## gas-phase protolysis Pt(MeCp)(CH3)3 + (CH3)3CNH2 → Pt((CH3)3CNH)(MeCp)(CH3)2 + CH4
PBE0-D3(BJ)//ωB97X-D3(BJ) results
remark: the same calculation in ωB97M-V missed its lab check on activation energies
enthalpy of activation at 298 K (singlet pathway, from separated reactants): 172.3 kJ mol⁻¹

## the gas-phase protolysis SiH(N(CH3)2)3 + HCOOH → SiH(N(CH3)2)2(OCHO) + HN(CH3)2
r²SCAN-D4//ωB97X-D3(BJ) results
remark: the same calculation in ωB97M-V missed its lab check on activation energies
enthalpy of activation at 298 K (singlet pathway, from separated reactants): -36.8 kJ mol⁻¹

## protolytic elimination of CH4 from In(CH3)Cl2 + HCl to form InCl3 in the gas phase
PBE0-D3(BJ)//ωB97X-D3(BJ) results
remark: the same calculation in ωB97M-V missed its lab check on activation energies
enthalpy of activation at 298 K (singlet pathway, from separated reactants): 43.1 kJ mol⁻¹

## the gas-phase addition Mo((CH3)3CN)2Cl2 + N2H4 → Mo((CH3)3CNH)((CH3)3CN)(NH2NH)Cl2
PBE0-D3(BJ)//ωB97X-D3(BJ) (ωB97X-V for some structures) results
remark: not checked against measurements
enthalpy of activation at 298 K (singlet pathway, from separated reactants): 48.2 kJ mol⁻¹